Computed values

According to ωB97X-D3(BJ), gaseous SbO(OH)2⁺ (singlet, rearranged, cation of: dihydroxooxoantimony) has a Hirshfeld charge q(Sb) of 0.99 e.
At the ωB97X-D3(BJ) level, gaseous SbOBr (name: bromooxoantimony) shows a Hirshfeld charge q(Sb) of 0.58 e, a Hirshfeld charge q(O) of -0.41 e and a Hirshfeld charge q(Br) of -0.17 e.
At the ωB97X-D3(BJ) level, gaseous SbOCl⁻ (doublet, anion of: chlorooxoantimony) shows a Hirshfeld charge q(Sb) of -0.01 e, a Hirshfeld charge q(O) of -0.57 e, a Hirshfeld charge q(Cl) of -0.42 e, a Hirshfeld spin population on the Sb atom of 0.72, a Hirshfeld spin population on the O atom of 0.24 and a Hirshfeld spin population on the Cl atom of 0.04.
According to ωB97X-D3(BJ), gaseous SbH2(tBu)⁺ (doublet, cation of: (tert-butyl)dihydridoantimony) has a Hirshfeld charge q(Sb) of 0.60 e, a Hirshfeld charge of each terminal hydrogen attached directly to the central antimony of 0.01 e, a sum of Hirshfeld atomic charges over the CMe₃ group of 0.37 e, a Hirshfeld spin population on the Sb atom of 0.66, a Hirshfeld spin population ρ_spin of each single-atom H substituent on the central Sb of 0.03 and a Hirshfeld spin population on the tert-butyl ligand of 0.28.
According to ωB97X-D3(BJ), gaseous SbH2(OEt)⁺ (doublet, cation of: ethoxodihydridoantimony) has a Hirshfeld charge q(Sb) of 0.78 e, a Hirshfeld charge of each terminal hydrogen attached directly to the central antimony of 0.05 e, a q_Hirshfeld(OEt) of 0.12 e, a Hirshfeld spin population on the Sb atom of 0.55, a Hirshfeld spin population ρ_spin of each single-atom H substituent on the central Sb of 0.09 and an OEt Hirshfeld spin population of 0.29.
At the ωB97X-D3(BJ) level, gaseous SbOF⁻ (doublet, anion of: fluorooxoantimony) shows a Hirshfeld charge q(Sb) of -0.04 e, a Hirshfeld charge q(O) of -0.59 e, a Hirshfeld charge q(F) of -0.38 e, a Hirshfeld spin population on the Sb atom of 0.74, a Hirshfeld spin population on the O atom of 0.23 and a Hirshfeld spin population on the F atom of 0.03.
At the ωB97X-D3(BJ) level, gaseous SbH2(tBu)⁻ (doublet, anion of: (tert-butyl)dihydridoantimony) (remark: the ion is at best metastable) shows a Hirshfeld charge q(Sb) of -0.28 e, an algebraically smallest Hirshfeld (stockholder) charge on one hydrogen atom bound solely to the central antimony of -0.17 e, a highest Hirshfeld charge on a terminal H atom bonded to the central Sb of -0.11 e, a sum of Hirshfeld atomic charges over the CMe₃ group of -0.44 e, a Hirshfeld spin population on the Sb atom of 0.52 and a lowest spin population from Hirshfeld analysis for a terminal hydrogen attached to the antimony centre of 0.02.
According to ωB97X-D3(BJ), gaseous SbH2⁺ (singlet, cation of: antimony dihydride) has a Hirshfeld charge q(Sb) of 0.95 e and a Hirshfeld charge per H atom of 0.02 e.
According to ωB97X-D3(BJ), gaseous SbCl2(SH)⁺ (doublet, cation of: dichloro(sulfanyl)antimony) has a Hirshfeld charge q(Sb) of 0.68 e, a Hirshfeld q_min(Cl) of -0.04 e, a maximum Hirshfeld atomic charge q_max(Cl) of 0.00 e, a SH group Hirshfeld charge of 0.36 e, a Hirshfeld spin population on the Sb atom of 0.00 and a minimum Hirshfeld spin population on any Cl atom of 0.00.
At the ωB97X-D3(BJ) level, gaseous SbHF2⁻ (doublet, anion of: difluorohydridoantimony) shows a Hirshfeld charge q(Sb) of 0.00 e, a Hirshfeld charge q(H) of -0.10 e, a Hirshfeld charge per F atom of -0.45 e, a Hirshfeld spin population on the Sb atom of 0.88, a Hirshfeld spin population on the H atom of 0.02 and a Hirshfeld spin population on each F atom of 0.05.
At the ωB97X-D3(BJ) level, gaseous Sb(OMe)⁻ (doublet, anion of: methoxoantimony) shows a Hirshfeld charge q(Sb) of -0.57 e, a Hirshfeld partial charge on the methoxido ligand of -0.43 e, a Hirshfeld spin population on the Sb atom of 0.92 and a Hirshfeld α − β electron population of the CH3O fragment of 0.09.
At the ωB97X-D3(BJ) level, gaseous SbCl⁺ (doublet, cation of: antimony monochloride) shows a Hirshfeld charge q(Sb) of 0.92 e, a Hirshfeld charge q(Cl) of 0.08 e, a Hirshfeld spin population on the Sb atom of 0.90 and a Hirshfeld spin population on the Cl atom of 0.10.
At the ωB97X-D3(BJ) level, gaseous SbH2F⁻ (doublet, anion of: fluorodihydridoantimony) shows a Hirshfeld charge q(Sb) of -0.22 e, a Hirshfeld q_min(H) of -0.18 e, a maximum Hirshfeld atomic charge q_max(H) of -0.11 e, a Hirshfeld charge q(F) of -0.49 e, a Hirshfeld spin population on the Sb atom of 0.80 and a minimum Hirshfeld spin population on any H atom of 0.02.
At the ωB97X-D3(BJ) level, gaseous SbPhCl2 (name: dichloro(phenyl)antimony) shows a Hirshfeld charge q(Sb) of 0.43 e, a Hirshfeld charge on the phenyl ligand of -0.05 e and a Hirshfeld charge per Cl atom of -0.19 e.
According to ωB97X-D3(BJ), gaseous SbCl2(NCO) (name: dichloro(isocyanato)antimony) has a Hirshfeld charge q(Sb) of 0.58 e, a Hirshfeld charge per Cl atom of -0.17 e and a Hirshfeld charge on the isocyanato ligand of -0.24 e.
According to ωB97X-D3(BJ), gaseous Sb(SiMe3)3 (name: tris(trimethylsilyl)antimony) has a Hirshfeld charge q(Sb) of -0.11 e and a Hirshfeld charge on each trimethylsilyl ligand of 0.04 e.